First-principles data

isolated slab with 8 metal-atom layers built from bulk P42/nmc HfO2 in the (112) orientation, both surfaces with 3 × (2 F in place of one O) per 36 Å² cell each, indexed to a 3.6 Å × 3.6 Å × 5.2 Å cell
functional: r²SCAN+rVV10
remark: not checked against measurements; it may have no barrier to the lower form; only metastable
relaxation of the metal-layer spacing d_7,8 compared with the bulk crystal (first layer on the side with the higher vacuum energy level): -2.5 %